Calculated properties

DFT (r2SCAN) predicts that NiYBC (space group P4/nmm, tetragonal) has a crystallographic density Dx of 5.88 g/cm3, an energy relative to competing phases of -23 meV per atom, a cohesive energy (E_coh) of 6.25 eV atom⁻¹ and a N(EF) of 0.17 per eV per atom. DFT (r2SCAN) gives Pd31La16B32C16Sb (space group I-42m, tetragonal) a crystallographic density Dx of 7.89 g/cm3, an energy relative to competing phases of 68 meV per atom, a cohesive energy (E_coh) of 5.89 eV atom⁻¹ and a N(EF) of 0.35 per eV per atom. r2SCAN+rVV10 gives orpiment (As2S3) a crystallographic density Dx of 3.46 g/cm3, an energy relative to competing phases of -27 meV per atom and a cohesive energy (E_coh) of 3.24 eV atom⁻¹. In the lab, it shows a density of 3.43 g/cm³ (monoclinic). In the lab, As2S3 (phase not stated) shows a cohesive energy of 3.32 eV per atom (heats of formation). r2SCAN+rVV10 gives Zn8La2Ca (space group Immm, orthorhombic) a crystallographic density Dx of 6.17 g/cm3, an energy relative to competing phases of 43 meV per atom, a cohesive energy (E_coh) of 2.51 eV atom⁻¹ and a N(EF) of 0.60 per eV per atom. DFT (r2SCAN) predicts that GaInO3 (space group R-3, rhombohedral) has a crystallographic density Dx of 6.94 g/cm3, an energy relative to competing phases of 44 meV per atom and a cohesive energy (E_coh) of 4.68 eV atom⁻¹. r2SCAN+rVV10 predicts that Tl2Eu3 (space group P4/mbm, tetragonal) has a crystallographic density Dx of 8.72 g/cm3, an energy relative to competing phases of 35 meV per atom, a cohesive energy (E_coh) of 2.83 eV atom⁻¹ and a N(EF) of 1.00 per eV per atom. r2SCAN+rVV10 predicts that W17TiSe36 (space group P-6m2, hexagonal) has a crystallographic density Dx of 8.95 g/cm3, an energy relative to competing phases of 21 meV per atom, a cohesive energy (E_coh) of 5.17 eV atom⁻¹ and a N(EF) of 0.15 per eV per atom. r2SCAN+rVV10 predicts that W18Se35S (space group P3m1, trigonal) has a crystallographic density Dx of 9.11 g/cm3, an energy relative to competing phases of 0 meV per atom and a cohesive energy (E_coh) of 5.23 eV atom⁻¹. DFT (r2SCAN) predicts that Al4Ga24La8C (space group C2/m, monoclinic) (no spin) has a crystallographic density Dx of 6.45 g/cm3, a cohesive energy (E_coh) of 3.79 eV atom⁻¹ and a N(EF) of 0.288 per eV per atom. r2SCAN+rVV10 predicts that Nb12ZnSe16 (space group P-1, triclinic) has a crystallographic density Dx of 6.70 g/cm3, an energy relative to competing phases of 39 meV per atom, a cohesive energy (E_coh) of 5.31 eV atom⁻¹ and a N(EF) of 0.44 per eV per atom. DFT (r2SCAN) predicts that SnPd15B8 (space group Cm, monoclinic) has a crystallographic density Dx of 9.56 g/cm3, an energy relative to competing phases of 103 meV per atom, a cohesive energy (E_coh) of 4.95 eV atom⁻¹ and a N(EF) of 0.24 per eV per atom. DFT (r2SCAN) gives Ni2TmP2 (space group I4/mmm, tetragonal) a crystallographic density Dx of 8.54 g/cm3 and a N(EF) of 0.28 per eV per atom. DFT (r2SCAN) predicts that ZrY4Si3 (space group P-31m, trigonal) has a crystallographic density Dx of 4.70 g/cm3, an energy relative to competing phases of 38 meV per atom, a cohesive energy (E_coh) of 5.29 eV atom⁻¹ and a N(EF) of 0.52 per eV per atom. DFT (r2SCAN) gives InNb6Ta (space group Pm-3, cubic) a crystallographic density Dx of 9.57 g/cm3, an energy relative to competing phases of -17 meV per atom, a cohesive energy (E_coh) of 6.18 eV atom⁻¹ and a N(EF) of 0.73 per eV per atom. r2SCAN+rVV10 gives Li3LuP2 (space group P-3m1) a crystallographic density Dx of 4.64 g/cm3, an energy relative to competing phases of 4 meV per atom and a cohesive energy (E_coh) of 3.89 eV atom⁻¹. DFT (r2SCAN) gives BaZn3Sn (space group I4mm) a crystallographic density Dx of 6.34 g/cm3, an energy relative to competing phases of 78 meV per atom, a cohesive energy (E_coh) of 2.30 eV atom⁻¹ and a N(EF) of 0.38 per eV per atom. DFT (r2SCAN) gives TiNa2F5 (space group P2_1/c, monoclinic) a crystallographic density Dx of 3.02 g/cm3, an energy relative to competing phases of 6 meV per atom and a cohesive energy (E_coh) of 4.75 eV atom⁻¹. DFT (r2SCAN) predicts that SnZr3N (space group Pm-3m, cubic) has a crystallographic density Dx of 7.33 g/cm3, an energy relative to competing phases of 207 meV per atom, a cohesive energy (E_coh) of 5.96 eV atom⁻¹ and a N(EF) of 1.32 per eV per atom. DFT (r2SCAN) predicts that Ti4N5 (space group I4/m, tetragonal) has a crystallographic density Dx of 4.74 g/cm3, an energy relative to competing phases of 43 meV per atom, a cohesive energy (E_coh) of 6.47 eV atom⁻¹ and a N(EF) of 0.22 per eV per atom. DFT-PBEsol gives Zr5C4 (space group R-3m) a crystallographic density Dx of 6.57 g/cm3, an energy relative to competing phases of 52 meV per atom and a N(EF) of 0.45 per eV per atom. r2SCAN+rVV10 gives Sc3LiSe4 (space group I4/mmm, tetragonal) a crystallographic density Dx of 4.76 g/cm3, an energy relative to competing phases of 6 meV per atom, a cohesive energy (E_coh) of 4.99 eV atom⁻¹ and a N(EF) of 0.42 per eV per atom. DFT (r2SCAN) gives In3AsSe6 (space group P-1, triclinic) a crystallographic density Dx of 5.23 g/cm3, an energy relative to competing phases of 39 meV per atom and a cohesive energy (E_coh) of 3.04 eV atom⁻¹. DFT (r2SCAN) gives Mg2GeO4 (space group Imma, orthorhombic) a crystallographic density Dx of 4.26 g/cm3, an energy relative to competing phases of 52 meV per atom and a cohesive energy (E_coh) of 5.18 eV atom⁻¹. When Mg2GeO4 (olivine, Pnma) is measured, the density is 4.029 g/cm³ (single crystal, 298 K). DFT (r2SCAN) gives IrAg3 (space group Cmmm) a crystallographic density Dx of 13.06 g/cm3, an energy relative to competing phases of 167 meV per atom, a cohesive energy (E_coh) of 3.77 eV atom⁻¹ and a N(EF) of 0.56 per eV per atom.